DFT results

Ca4PbSeI2 (space group P2/m) was studied in SevenNet-0 (machine-learned potential) (remark: doubtful: it relaxed to a cell whose proportions differ from the given one's by over 8%; without LO-TO splitting), where its highest phonon wavenumber at q = 0 (without LO–TO splitting) equals 170 cm-1. Ag$_{5}$Pt$_{4}$Ni (space group #47) was studied in EAM (force field) (remark: without LO-TO splitting), where its highest phonon wavenumber at q = 0 (without LO–TO splitting) equals 206 cm-1. Within r2SCAN meta-GGA, Ti$_{2}$MnPt$_{2}$CuIn$_{2}$ (space group #115) (remark: doubtful; without LO-TO splitting) is found to have a highest phonon wavenumber at q = 0 (without LO–TO splitting) of 219 cm-1. Within MACE-MPA-0 (machine-learned potential), Ti$_{3}$Co$_{13}$ (space group #187) (remark: without LO-TO splitting) is found to have a highest phonon wavenumber at q = 0 (without LO–TO splitting) of 280 cm-1. KInBr$_{3}$ (space group #146) was studied in DFT (PBEsol) (remark: without LO-TO splitting), where its highest phonon wavenumber at q = 0 (without LO–TO splitting) equals 156 cm-1. Ca$_{3}$Ag$_{3}$BiP$_{2}$ (space group #174) was studied in DFT (PBEsol) (remark: without LO-TO splitting), where its highest phonon wavenumber at q = 0 (without LO–TO splitting) equals 239 cm-1. LaIr$_{2}$GaSi (space group #107) was studied in HSE06 hybrid DFT (remark: without LO-TO splitting), where its highest phonon wavenumber at q = 0 (without LO–TO splitting) equals 380 cm-1. Y3FeSn (space group Pm-3m) was studied in PET-OMat-S (machine-learned potential) (remark: without LO-TO splitting), where its highest phonon wavenumber at q = 0 (without LO–TO splitting) equals 170 cm-1. Ba$_{3}$PbW$_{2}$O$_{6}$F$_{8}$ (space group #1) was studied in PET-OMat-S (machine-learned potential) (remark: without LO-TO splitting), where its highest phonon wavenumber at q = 0 (without LO–TO splitting) equals 910 cm-1. Within MACE-MPA-0 (machine-learned potential), IrCr$_{2}$PO$_{8}$ (space group #65) (remark: without LO-TO splitting) is found to have a highest phonon wavenumber at q = 0 (without LO–TO splitting) of 817 cm-1. Within PET-MAD-S 1.6 (machine-learned potential), Be$_{2}$Zn$_{5}$S$_{4}$Se$_{3}$ (space group #160) (remark: without LO-TO splitting) is found to have a highest phonon wavenumber at q = 0 (without LO–TO splitting) of 577 cm-1. Within r2SCAN+D3(BJ), COTe (space group R3m) (+2% uniaxial strain along [11-20]) (remark: doubtful: the differences between the cells may be largely numerical noise or rounding; without LO-TO splitting) is found to have a highest phonon wavenumber at q = 0 (without LO–TO splitting) of 1975 cm-1. Within MACE-MPA-0 (machine-learned potential), FeCo$_{2}$In (space group #123) (remark: without LO-TO splitting) is found to have a highest phonon wavenumber at q = 0 (without LO–TO splitting) of 267 cm-1. Pb$_{2}$FeBiO$_{6}$ (space group #225) was studied in MACE-MPA-0 (machine-learned potential) (remark: without LO-TO splitting), where its highest phonon wavenumber at q = 0 (without LO–TO splitting) equals 644 cm-1. Within DFT (PBEsol), KRhS2 (space group R3m) (remark: without LO-TO splitting) is found to have a highest phonon wavenumber at q = 0 (without LO–TO splitting) of 326 cm-1. Ga$_{2}$In$_{5}$As$_{2}$Sb$_{5}$ (space group #160) was studied in PET-OMat-S (machine-learned potential) (remark: without LO-TO splitting), where its highest phonon wavenumber at q = 0 (without LO–TO splitting) equals 228 cm-1. Within EAM (force field), Co$_{4}$PtNi$_{3}$ (space group #12) (remark: without LO-TO splitting) is found to have a highest phonon wavenumber at q = 0 (without LO–TO splitting) of 307 cm-1. Na$_{4}$In$_{4}$Po$_{3}$Te (space group #8) was studied in PET-MAD-S 1.6 (machine-learned potential) (remark: without LO-TO splitting), where its highest phonon wavenumber at q = 0 (without LO–TO splitting) equals 195 cm-1. Sc$_{4}$Ag$_{2}$NiAl (space group #166) was studied in SevenNet-0 (machine-learned potential) (remark: without LO-TO splitting), where its highest phonon wavenumber at q = 0 (without LO–TO splitting) equals 214 cm-1. Within DFT (PBEsol), Ti$_{6}$InBi (space group #200) (remark: without LO-TO splitting) is found to have a highest phonon wavenumber at q = 0 (without LO–TO splitting) of 308 cm-1. ZrTa$_{2}$C (space group #65) was studied in SG4 (remark: without LO-TO splitting), where its highest phonon wavenumber at q = 0 (without LO–TO splitting) equals 755 cm-1. C$_{2}$H$_{8}$CdI$_{2}$N$_{4}$O$_{2}$ (space group #14) was studied in rVV10 (remark: without LO-TO splitting), where its highest phonon wavenumber at q = 0 (without LO–TO splitting) equals 3477 cm-1. Ga$_{2}$Al$_{2}$SbAs$_{3}$ (space group #156) was studied in MACE-MPA-0 (machine-learned potential) (remark: without LO-TO splitting), where its highest phonon wavenumber at q = 0 (without LO–TO splitting) equals 342 cm-1. TiCuAl (space group #74) was studied in DFT (PBEsol) (remark: without LO-TO splitting), where its highest phonon wavenumber at q = 0 (without LO–TO splitting) equals 499 cm-1.